DFT results

[LDA] Ga2SeS (P1): E_mix (ref. GaS and GaSe, both R-3m) = 3.038 meV/atom